First-principles data

Compound & Space group & Theory & Result \\
\hline
CrBeRbS$_3$ & Cmcm, #63 & r²SCAN & electron effective mass along c 0.35 m₀; effective mass of electrons along the crystallographic a axis 5.3 m₀ \\
AlFeMn$_2$C & P4/mmm, #123 & r²SCAN & average QTAIM atomic volume of Mn 12.2 Å³; average QTAIM atomic volume of Fe 12.6 Å³; average QTAIM atomic volume of Al 12.9 Å³; average QTAIM atomic volume of C 9.8 Å³ \\